Computed values

Calculations on the reaction H2O2 + Nb(O)(OH)2(ONb(O)(OH)2) → Nb(O)(OH)3 + Nb(O)(OH)2(OOH) in aqueous solution (1 M undissociated species in pure water, implicit solvent only) with DLPNO-CCSD(T)/CBS//B3LYP-D4 plus ωB97M-V/SMD solvation (remark: checked against only a few measurements) yield a Gibbs energy of reaction at 25 °C of 25.0 kJ/mol.
Calculations on the reaction of CH3C(O)OOH with GeH2(OH)(SnH3) in water to give CH3COOH and GeH2(OH)(OSnH3) (1 M undissociated species in pure water, implicit solvent only) with ωB97M-V/C-PCM//B3LYP-D4 (remark: checked against only a few measurements) yield a Gibbs energy of reaction at 25 °C of -354.5 kJ/mol.
Calculations on the aqueous reaction H2O + H14Si9 (SMILES [SiH2]1[SiH]2[SiH2][SiH]3[SiH2][SiH]1[SiH2][SiH]3[SiH2]2) → H16OSi9 (SMILES O[SiH]1[SiH2][SiH]2[SiH2][SiH]([SiH3])[SiH2][SiH]1[SiH2]2) (1 M undissociated species in pure water, implicit solvent only) with ωB97M-V/C-PCM//B3LYP-D4 (remark: checked against only a few measurements) yield a Gibbs energy of reaction at 25 °C of -38.5 kJ/mol.
Calculations on the aqueous reaction H2O + SiH3(OSiH3) → SiH3(OH) + SiH3(OH) (1 M undissociated species in pure water, implicit solvent only) with ωB97M-V/C-PCM//B3LYP-D4 (remark: checked against only a few measurements) yield a Gibbs energy of reaction at 25 °C of 7.0 kJ/mol.
Calculations on the reaction of NH3 with SiF(OH)2(OSiH3) in water to give SiF(OH)2(NH2) and SiH3(OH) (1 M undissociated species in pure water, implicit solvent only) with ωB97M-V/SMD//B3LYP-D4 (remark: checked against only a few measurements) yield a Gibbs energy of reaction at 25 °C of 43.8 kJ/mol and an electronic energy of reaction of 48.5 kJ/mol.
Calculations on the aqueous reaction SiH2(NH2)(NHSiH3) + H2O → SiH2(OH)(NH2) + SiH3(NH2) (undissociated molecules at 1 mol/L in pure water, no explicit solvent) with DLPNO-CCSD(T)/CBS//B3LYP-D4 plus ωB97M-V/SMD solvation (remark: checked against only a few measurements) yield a Gibbs energy of reaction at 25 °C of -37.4 kJ/mol.
Calculations on the reaction of H2O2 with Si(GeH3)3(SiH2OH) in water to give H2O and Si(GeH3)3(OSiH2OH) (1 M undissociated species in pure water, implicit solvent only) with LC-ωPBE-D3(BJ)/SMD//B3LYP-D4 (remark: checked against only a few measurements) yield a Gibbs energy of reaction at 25 °C of -491.6 kJ/mol.
Calculations on the aqueous reaction HCl + SiF(NHSiH3)3 → SiFCl(NHSiH3)2 + SiH3(NH2) (undissociated molecules at 1 mol/L in pure water, no explicit solvent) with PBE0-D3(BJ)/SMD//B3LYP-D4 (remark: checked against only a few measurements) yield a Gibbs energy of reaction at 25 °C of -23.7 kJ/mol.
With r2SCAN-D4/SMD//B3LYP-D4, we obtain for the reaction of SiF(SiH3)3 with H2O in water to give HF and Si(OH)(SiH3)3 (1 M undissociated species in pure water, implicit solvent only) (remark: checked against only a few measurements; the continuum hydrates HF too weakly) a Gibbs energy of reaction at 25 °C of 32.1 kJ/mol.
Calculations on the aqueous reaction CH3C(O)OOH + SiH3(GeH3) → CH3COOH + SiH3(OGeH3) (undissociated molecules at 1 mol/L in pure water, no explicit solvent) with DLPNO-CCSD(T)/CBS//B3LYP-D4 plus ωB97M-V/SMD solvation (remark: checked against only a few measurements) yield a Gibbs energy of reaction at 25 °C of -434.7 kJ/mol.
Calculations on the aqueous reaction H2O + In(OH)2(NHInF(OH)(H2O))(H2O) → In(OH)2(NH2)(H2O) + InF(OH)2(H2O) (undissociated molecules at 1 mol/L in pure water, no explicit solvent) with r2SCAN-D4/SMD//B3LYP-D4 (remark: checked against only a few measurements) yield a Gibbs energy of reaction at 25 °C of 6.8 kJ/mol.
Calculations on the reaction of H2O with SiBr(SiH3)3 in water to give HBr and Si(OH)(SiH3)3 (1 M undissociated species in pure water, implicit solvent only) with LC-ωPBE-D3(BJ)/SMD//B3LYP-D4 (remark: checked against only a few measurements) yield a Gibbs energy of reaction at 25 °C of 29.1 kJ/mol.
With PBE0-D3(BJ)/SMD//B3LYP-D4, we obtain for the reaction of HF with Si(OH)2(SiH3)2 in water to give SiF(OH)2(SiH3) and SiH4 (1 M undissociated species in pure water, implicit solvent only) (remark: checked against only a few measurements; the continuum hydrates HF too weakly) a Gibbs energy of reaction at 25 °C of -140.1 kJ/mol.
With LC-ωPBE-D3(BJ)/SMD//B3LYP-D4, we obtain for the reaction between H3PO4 and Si(OH)3(OSiF3) in aqueous solution giving SiF3(OP(O)(OH)2) and Si(OH)4 (1 M undissociated species in pure water, implicit solvent only) (remark: checked against only a few measurements) a Gibbs energy of reaction at 25 °C of 24.0 kJ/mol.
With DLPNO-CCSD(T)/CBS//B3LYP-D4 plus ωB97M-V/SMD solvation, we obtain for the aqueous reaction NH2OH + Si(OH)3(NHSiH3) → Si(OH)3(ONH2) + SiH3(NH2) (undissociated molecules at 1 mol/L in pure water, no explicit solvent) (remark: checked against only a few measurements) a Gibbs energy of reaction at 25 °C of -23.5 kJ/mol.
With PBE0-D3(BJ)/SMD//B3LYP-D4, we obtain for the aqueous reaction HF + H11N7Si4 (SMILES N[Si]12N[SiH]3N[SiH](N[SiH](N3)N1)N2) → H12FN7Si4 (SMILES N[SiH]1N[SiH]2N[SiH](N1)N[Si](N)(F)N2) (1 M undissociated species in pure water, implicit solvent only) (remark: checked against only a few measurements; the continuum hydrates HF too weakly) a Gibbs energy of reaction at 25 °C of -129.2 kJ/mol.